First-principles data

- gaseous W(NH2), name: amidotungsten: CCSD(T)//ωB97X-D3(BJ) (remark: not checked against measurements; a ground state's spin is unsure) vertical ionization energy 6.90 eV, adiabatic ionization energy (AIE) 6.90 eV, EA_v 0.46 eV, electron affinity E(optimized neutral) − E(optimized anion) 0.59 eV
- gaseous GaMe(nBu), name: butyl(methyl)gallium: CCSD(T)//ωB97X-D3(BJ) (remark: not checked against measurements) vertical ionization energy 6.67 eV, adiabatic ionization energy (AIE) 5.61 eV, EA_v 0.61 eV, electron affinity E(optimized neutral) − E(optimized anion) 1.13 eV, anion VDE 1.41 eV
- gaseous AsH2(SiMe3), name: (trimethylsilyl)arsine: r²SCAN-D4//ωB97X-D3(BJ) (remark: not checked against measurements) vertical ionization energy 8.78 eV, adiabatic ionization energy (AIE) 8.07 eV
- gaseous TaF5(NMe3), name: pentafluoro(trimethylamine)tantalum: B2GP-PLYP-D3(BJ)//ωB97X-D3(BJ) (remark: not checked against measurements) vertical ionization energy 11.40 eV, adiabatic ionization energy (cation is a weakly bound complex of fragments) 8.95 eV, electron affinity E(optimized neutral) − E(optimized anion) 0.36 eV, anion VDE 1.07 eV
- gaseous C2H, name: ethynyl radical: CCSD(T)//ωB97X-D3(BJ) (remark: not checked against measurements) vertical ionization energy 11.74 eV, EA_v 2.87 eV, anion VDE 3.01 eV
- gaseous BMe2(StBu), name: (tert-butanethiolato)dimethylborane: PBE0-D3(BJ)//ωB97X-D3(BJ) (remark: not checked against measurements) vertical ionization energy 9.00 eV, adiabatic ionization energy (AIE) 8.41 eV
- gaseous Mo(iPr)F5, name: pentafluoro(isopropyl)molybdenum: r²SCAN-D4//ωB97X-D3(BJ) (remark: not checked against measurements) vertical ionization energy 10.14 eV, EA_v 2.36 eV, electron affinity E(optimized neutral) − E(optimized anion) 2.98 eV, anion VDE 3.43 eV
- gaseous SiF4(py), name: tetrafluoro(pyridine)silicon: ωB97M-V//ωB97X-D3(BJ) (remark: not checked against measurements) vertical ionization energy 10.62 eV, adiabatic ionization energy (cation is a weakly bound complex of fragments) 9.39 eV, EA_v 0.28 eV, electron affinity E(optimized neutral) − E(optimized anion) 0.98 eV, anion VDE 1.76 eV
- gaseous GeCl2(NH3), name: amminedichlorogermanium: PBE0-D3(BJ)//ωB97X-D3(BJ) (remark: not checked against measurements) vertical ionization energy 9.14 eV, adiabatic ionization energy (AIE) 8.54 eV, adiabatic electron affinity (anion is a weakly bound complex of fragments) 0.87 eV, anion VDE (anion is a weakly bound complex of fragments) 1.94 eV
- gaseous Sn(NEtMe), name: (ethylmethylamido)tin: PBE0-D3(BJ)//ωB97X-D3(BJ) (remark: not checked against measurements) vertical ionization energy 6.31 eV, adiabatic ionization energy (AIE) 6.11 eV, EA_v 0.55 eV, electron affinity E(optimized neutral) − E(optimized anion) 0.73 eV, anion VDE 0.96 eV
- gaseous TeI4, name: tellurium tetraiodide: r²SCAN-D4//ωB97X-D3(BJ) (remark: not checked against measurements) vertical ionization energy 8.31 eV, adiabatic ionization potential with rearrangement of the cation 7.96 eV, electron affinity E(optimized neutral) − E(optimized anion) 3.78 eV
- gaseous Ru(PH3), name: (phosphine)ruthenium: PBE0-D3(BJ)//ωB97X-D3(BJ) (remark: not checked against measurements; a species has a lower, rearranged form) vertical ionization energy 6.31 eV, adiabatic ionization energy (AIE) 6.14 eV, EA_v 0.60 eV
- gaseous CoBr(CO), name: bromo(carbonyl)cobalt: B2GP-PLYP-D3(BJ)//ωB97X-D3(BJ) (remark: not checked against measurements) vertical ionization energy 9.61 eV, adiabatic ionization energy (AIE) 9.20 eV, EA_v 0.81 eV, electron affinity E(optimized neutral) − E(optimized anion) 1.29 eV, anion VDE 1.44 eV
- gaseous GeH2(OH), name: dihydrido(hydroxo)germanium: PBE0-D3(BJ)//ωB97X-D3(BJ) (remark: not checked against measurements) vertical ionization energy 8.54 eV, adiabatic ionization energy (AIE) 7.55 eV, EA_v 0.87 eV, electron affinity E(optimized neutral) − E(optimized anion) 1.62 eV, anion VDE 2.36 eV
- gaseous MoO2Cl(NEt2), name: chloro(diethylamido)dioxomolybdenum: ωB97M-V//ωB97X-D3(BJ) (remark: not checked against measurements) vertical ionization energy 9.40 eV, EA_v 0.81 eV, electron affinity E(optimized neutral) − E(optimized anion) 1.79 eV, anion VDE 2.79 eV
- gaseous SiCl3, name: silicon trichloride: ωB97M-V//ωB97X-D3(BJ) (remark: not checked against measurements) vertical ionization energy 9.02 eV, EA_v 1.95 eV, anion VDE 3.80 eV
- gaseous SnMeF2, name: difluoro(methyl)tin: ωB97M-V//ωB97X-D3(BJ) (remark: not checked against measurements) vertical ionization energy 9.34 eV, adiabatic ionization energy (AIE) 8.34 eV, EA_v 2.33 eV, electron affinity E(optimized neutral) − E(optimized anion) 2.87 eV, anion VDE 3.17 eV
- gaseous Hf(NMe2)(OH)3, name: (dimethylamido)trihydroxohafnium: PBE0-D3(BJ)//ωB97X-D3(BJ) (remark: not checked against measurements) vertical ionization energy 7.85 eV, adiabatic ionization energy (AIE) 7.30 eV
- gaseous Nb(OH)3, name: trihydroxoniobium: CCSD(T)//ωB97X-D3(BJ) (remark: not checked against measurements; a ground state's spin is unsure) vertical ionization energy 6.40 eV, adiabatic ionization energy (AIE) 6.35 eV
- gaseous Sn(vinyl)4, name: tetravinyltin: r²SCAN-D4//ωB97X-D3(BJ) (remark: not checked against measurements) vertical ionization energy 8.68 eV, adiabatic ionization energy (AIE) 8.19 eV
- gaseous BCl(OH2), name: aquachloroboron: CCSD(T)//ωB97X-D3(BJ) (remark: not checked against measurements) vertical ionization energy 10.55 eV, adiabatic ionization energy (AIE) 7.51 eV, EA_v 0.06 eV
- gaseous InMe2(OH2), name: aquadimethylindium: CCSD(T)//ωB97X-D3(BJ) (remark: not checked against measurements) vertical ionization energy 6.40 eV, adiabatic ionization energy (AIE) 5.16 eV, EA_v 0.61 eV, adiabatic electron affinity (anion is a weakly bound complex of fragments) 1.41 eV, anion VDE (anion is a weakly bound complex of fragments) 1.94 eV
- gaseous SnHCl, name: chlorohydridotin: r²SCAN-D4//ωB97X-D3(BJ) (remark: not checked against measurements) vertical ionization energy 9.12 eV, adiabatic ionization potential with rearrangement of the cation 8.60 eV, EA_v 1.38 eV, electron affinity E(optimized neutral) − E(optimized anion) 1.53 eV, anion VDE 1.59 eV
- gaseous ScCl2(SMe), name: dichloro(methanethiolato)scandium: CCSD(T)//ωB97X-D3(BJ) (remark: not checked against measurements) vertical ionization energy 9.60 eV, adiabatic ionization energy (AIE) 8.99 eV, EA_v 1.27 eV, electron affinity E(optimized neutral) − E(optimized anion) 1.49 eV, anion VDE 1.74 eV
- gaseous Co(SiH3)(CO)3, name: tricarbonyl(silyl)cobalt: ωB97M-V//ωB97X-D3(BJ) (remark: not checked against measurements; the double hybrid and the other functionals disagree) vertical ionization energy 7.92 eV, adiabatic ionization energy (AIE) 7.13 eV, EA_v 0.82 eV, electron affinity E(optimized neutral) − E(optimized anion) 2.07 eV, anion VDE 2.70 eV
- gaseous GaH2(AsH3), name: (arsine)dihydridogallium: ωB97M-V//ωB97X-D3(BJ) (remark: not checked against measurements) vertical ionization energy 6.78 eV, adiabatic ionization energy (AIE) 5.92 eV, EA_v 0.53 eV, electron affinity E(optimized neutral) − E(optimized anion) 1.14 eV, anion VDE 1.47 eV
- gaseous BBr3(PMe3), name: tribromo(trimethylphosphine)boron: r²SCAN-D4//ωB97X-D3(BJ) (remark: not checked against measurements) vertical ionization energy 8.74 eV, adiabatic ionization energy (AIE) 8.62 eV, adiabatic electron affinity (anion is a weakly bound complex of fragments) 0.64 eV, anion VDE (anion is a weakly bound complex of fragments) 3.10 eV
- gaseous Pd(O2CH)2, name: bis(formato)palladium: ωB97M-V//ωB97X-D3(BJ) (remark: not checked against measurements) vertical ionization energy 10.26 eV, adiabatic ionization energy (AIE) 10.16 eV, EA_v 1.30 eV, electron affinity E(optimized neutral) − E(optimized anion) 2.60 eV
- gaseous CHF2CHF2, name: 1,1,2,2-tetrafluoroethane: r²SCAN-D4//ωB97X-D3(BJ) (remark: this method's mean absolute error is over its lab check's limit) vertical ionization energy 12.02 eV
- gaseous Rh(Me-amd)(C2H4), name: (N,N'-dimethylacetamidinato)(ethylene)rhodium: PBE0-D3(BJ)//ωB97X-D3(BJ) (remark: not checked against measurements) vertical ionization energy 6.65 eV, adiabatic ionization energy (AIE) 6.35 eV, electron affinity E(optimized neutral) − E(optimized anion) 0.72 eV, anion VDE 1.40 eV
- gaseous SiCl3(StBu), name: (tert-butanethiolato)trichlorosilane: PBE0-D3(BJ)//ωB97X-D3(BJ) (remark: not checked against measurements) vertical ionization energy 9.24 eV, adiabatic ionization energy (AIE) 8.84 eV, adiabatic electron affinity (anion is a weakly bound complex of fragments) 1.16 eV, anion VDE (anion is a weakly bound complex of fragments) 3.62 eV
- gaseous Mn(MeCp)(CO)3, name: tricarbonyl(methylcyclopentadienyl)manganese: r²SCAN-D4//ωB97X-D3(BJ) (remark: not checked against measurements; the double hybrid and the other functionals disagree) vertical ionization energy 7.97 eV